- gas-phase reaction HfCp2Cl2 + NH3 → HfCpCl2(NH2) + CpH: r2SCAN-D4//PBE0-D3(BJ) (remark: not checked against measurements; the barrier from the reactants' complex may be much higher) one-step barrier height in enthalpy at 298 K with respect to the free reactants 106.6 kJ mol⁻¹
- Y-substituted wurtzite Al0.67Sc0.33N (8.33% cation-site substitution), (0001) film, +2% biaxial strain, one Al28Sc16Y4N48 SQS, single-domain: DFT (LDA) (remark: not checked against measurements) stiffness matrix element C11 270 GPa, stiffness matrix element C12 155 GPa, stiffness matrix element C13 139 GPa, stiffness matrix element C33 133 GPa, stiffness matrix element C44 114 GPa
- gaseous HfCl3(OiPr), name: trichloro(isopropoxo)hafnium: B2GP-PLYP-D3(BJ)//ωB97X-D3(BJ) (remark: not checked against measurements) IP_vert 11.11 eV, adiabatic ionization energy 10.17 eV, electron affinity E(optimized neutral) − E(optimized anion) 0.52 eV, first VDE of the corresponding monoanion 1.94 eV
- [Ga(C6H4O2)2(H2O)]⁻(aq), trigonal bipyramidal, singlet, ligand bound by 4 phenolic O; ligand, in any protonation state: catecholate: B3LYP-D4/C-PCM with 12 explicit outer waters mean bond length from Ga to the ligand's phenolic O 1.944 Å, mean Ga–O(aqua) distance 1.936 angstrom, nHB donated to outer-shell waters 2, number of solute–outer water hydrogen bonds with the solute as acceptor 7
- a-InGaZnO4 (cooling rate 270 K/ps), O atom (neighbours Ga at 1.82 Å (which has 3 O), Zn at 1.95 Å (4 O), In at 2.18 Å (6 O); 2.9 Å from the defect) at interstitial H (charge -1; as H on metal; nearest metals Ga at 1.6 Å, Ga at 2.3 Å, In at 2.5 Å, Ga at 3.0 Å and Ga at 3.2 Å): DFT-r2SCAN (remark: not checked against measurements; a learned potential made the glass; usually not the lowest form at this charge; without the cell's charged background, about 0.2 eV higher per unit of positive charge; with the core hole its sign may differ) initial-state O 1s core-level binding energy shift relative to the O average in the defect-free film -0.27 eV, initial-state oxygen 1s core-electron binding energy minus that of the same atom without the defect -0.56 eV
- rutile titanium dioxide in No. 136, substitutional Y impurity at the Ti site, charge -1, atom: Ti with 6 O at 1.89 to 2.00 Å, 3.0 Å from the defect: HSE06 ΔSCF on r2SCAN geometries (remark: such values missed their lab check, which had only other elements) Ti 2p core-electron binding energy shift (ΔCEBE) relative to the pristine lattice -0.29 eV
- HI on clean NiAl(110), molecularly adsorbed at 1.08 per nm²: r2SCAN+rVV10 (remark: at best metastable, as a reacted form is lower in r2SCAN+rVV10) energy cost of deforming the surface to its adsorbed geometry 0.01 eV, deformation energy of the adsorbate 0.15 eV, interaction energy of the deformed adsorbate and surface -0.53 eV, nonlocal dispersion contribution to the adsorption energy -0.16 eV, ΔZPE of adsorption -0.04 eV, highest adsorbate harmonic frequency 1234 cm⁻¹
- α-quartz SiO2 in P3221, vacancy of O next to interstitial H, charge 0, spin 1/2, about C1 symmetry, nucleus: O with 2 Si at 1.61 Å, 3.85 Å from the atom with the most spin: DFT-HSE06 (remark: this charge is never the stable one) ¹⁷O A-tensor eigenvalue of smallest magnitude -1.29 MHz, ¹⁷O A-tensor eigenvalue of intermediate magnitude -1.31 MHz, ¹⁷O HFC principal value Aii (greatest in magnitude) -3.60 MHz, core spin-polarisation contribution to A_iso(¹⁷O) 0.38 MHz